Crystal & Case & Functional & Result \\
\hline
isolated neutral Fe–Mo atom pair & lowest electronic state found & scalar-relativistic r2SCAN & energy of the second-lowest electron configuration found relative to the lowest at r = 0.5 Å 0.19 eV; energy of the second-lowest electron configuration found relative to the lowest at r = 0.6 Å 0.45 eV; energy of the second-lowest electron configuration found relative to the lowest at r = 0.7 Å 0.09 eV; energy of the second-lowest electron configuration found relative to the lowest at r = 0.8 Å 0.40 eV; energy of the second-lowest electron configuration found relative to the lowest at r = 0.9 Å 0.22 eV; energy of the second-lowest electron configuration found relative to the lowest at r = 1.1 Å 0.02 eV \\
isolated neutral Tc–Sn atom pair & lowest electronic state found & scalar-relativistic r2SCAN & energy of the second-lowest electron configuration found relative to the lowest at r = 1.4 Å 0.85 eV; energy of the second-lowest electron configuration found relative to the lowest at r = 1.5 Å 0.12 eV; energy of the second-lowest electron configuration found relative to the lowest at r = 1.6 Å 0.39 eV; energy of the second-lowest electron configuration found relative to the lowest at r = 1.8 Å 0.28 eV; energy of the second-lowest electron configuration found relative to the lowest at r = 2 Å 0.64 eV \\
isolated neutral F–La atom pair & lowest electronic state found & scalar-relativistic r2SCAN & energy of the second-lowest electron configuration found relative to the lowest at r = 0.4 Å 0.06 eV; energy of the second-lowest electron configuration found relative to the lowest at r = 0.45 Å 0.04 eV; energy of the second-lowest electron configuration found relative to the lowest at r = 0.5 Å 0.71 eV; energy of the second-lowest electron configuration found relative to the lowest at r = 0.6 Å 0.16 eV; energy of the second-lowest electron configuration found relative to the lowest at r = 0.7 Å 0.02 eV; energy of the second-lowest electron configuration found relative to the lowest at r = 0.8 Å 0.17 eV \\
isolated neutral He–Cu atom pair & lowest electronic state found & scalar-relativistic r2SCAN & energy of the second-lowest electron configuration found relative to the lowest at r = 0.25 Å 0.62 eV; energy of the second-lowest electron configuration found relative to the lowest at r = 0.3 Å 0.71 eV; energy of the second-lowest electron configuration found relative to the lowest at r = 0.35 Å 0.80 eV; energy of the second-lowest electron configuration found relative to the lowest at r = 0.4 Å 0.89 eV; energy of the second-lowest electron configuration found relative to the lowest at r = 0.45 Å 1 eV \\
isolated neutral Ru–Cd atom pair & lowest electronic state found & scalar-relativistic r2SCAN & energy of the second-lowest electron configuration found relative to the lowest at r = 0.35 Å 0.38 eV; energy of the second-lowest electron configuration found relative to the lowest at r = 0.45 Å 0.47 eV; energy of the second-lowest electron configuration found relative to the lowest at r = 0.5 Å 0.18 eV; energy of the second-lowest electron configuration found relative to the lowest at r = 0.7 Å 0.39 eV; energy of the second-lowest electron configuration found relative to the lowest at r = 0.8 Å 0.02 eV; energy of the second-lowest electron configuration found relative to the lowest at r = 0.9 Å 0.37 eV \\
an isolated pair of neutral Rb and Nb atoms & lowest electronic state found & scalar-relativistic r2SCAN & energy of the second-lowest electron configuration found relative to the lowest at r = 1 Å 0.61 eV; energy of the second-lowest electron configuration found relative to the lowest at r = 1.1 Å 0.02 eV; energy of the second-lowest electron configuration found relative to the lowest at r = 1.2 Å 0.01 eV; energy of the second-lowest electron configuration found relative to the lowest at r = 1.3 Å 0.39 eV; energy of the second-lowest electron configuration found relative to the lowest at r = 1.4 Å 0.93 eV; energy of the second-lowest electron configuration found relative to the lowest at r = 1.8 Å 0.76 eV \\
isolated neutral Rh–Lu atom pair & lowest electronic state found & scalar-relativistic r2SCAN & energy of the second-lowest electron configuration found relative to the lowest at r = 0.4 Å 0.25 eV; energy of the second-lowest electron configuration found relative to the lowest at r = 0.45 Å 0.54 eV; energy of the second-lowest electron configuration found relative to the lowest at r = 0.5 Å 0.21 eV; energy of the second-lowest electron configuration found relative to the lowest at r = 0.6 Å 0.35 eV; energy of the second-lowest electron configuration found relative to the lowest at r = 0.7 Å 0.10 eV; energy of the second-lowest electron configuration found relative to the lowest at r = 0.8 Å 0.04 eV \\
isolated neutral C–V atom pair & lowest electronic state found & scalar-relativistic r2SCAN & energy of the second-lowest electron configuration found relative to the lowest at r = 0.8 Å 0.52 eV; energy of the second-lowest electron configuration found relative to the lowest at r = 0.9 Å 0.01 eV; energy of the second-lowest electron configuration found relative to the lowest at r = 1 Å 0.80 eV; energy of the second-lowest electron configuration found relative to the lowest at r = 1.1 Å 0.71 eV; energy of the second-lowest electron configuration found relative to the lowest at r = 1.2 Å 0.62 eV; energy of the second-lowest electron configuration found relative to the lowest at r = 1.3 Å 0.81 eV \\
isolated neutral Cl–Ir atom pair & lowest electronic state found & scalar-relativistic r2SCAN & energy of the second-lowest electron configuration found relative to the lowest at r = 0.9 Å 0.53 eV; energy of the second-lowest electron configuration found relative to the lowest at r = 1 Å 0.32 eV; energy of the second-lowest electron configuration found relative to the lowest at r = 1.8 Å 0.34 eV; energy of the second-lowest electron configuration found relative to the lowest at r = 2 Å 0.07 eV \\
isolated neutral Mo–Hg atom pair & lowest electronic state found & scalar-relativistic r2SCAN & energy of the second-lowest electron configuration found relative to the lowest at r = 0.9 Å 0.06 eV; energy of the second-lowest electron configuration found relative to the lowest at r = 1 Å 0.14 eV; energy of the second-lowest electron configuration found relative to the lowest at r = 1.1 Å 0.22 eV; energy of the second-lowest electron configuration found relative to the lowest at r = 1.2 Å 0.14 eV; energy of the second-lowest electron configuration found relative to the lowest at r = 1.3 Å 0.13 eV; energy of the second-lowest electron configuration found relative to the lowest at r = 1.4 Å 0.45 eV \\
isolated neutral La–Os atom pair & lowest electronic state found & scalar-relativistic r2SCAN & energy of the second-lowest electron configuration found relative to the lowest at r = 0.9 Å 0.24 eV; energy of the second-lowest electron configuration found relative to the lowest at r = 2 Å 0.30 eV \\
isolated neutral Na–Zr atom pair & lowest electronic state found & scalar-relativistic r2SCAN & energy of the second-lowest electron configuration found relative to the lowest at r = 0.5 Å 0.09 eV; energy of the second-lowest electron configuration found relative to the lowest at r = 0.7 Å 0.40 eV; energy of the second-lowest electron configuration found relative to the lowest at r = 0.8 Å 0.39 eV; energy of the second-lowest electron configuration found relative to the lowest at r = 0.9 Å 0.95 eV; energy of the second-lowest electron configuration found relative to the lowest at r = 1 Å 0.93 eV; energy of the second-lowest electron configuration found relative to the lowest at r = 1.1 Å 0.30 eV \\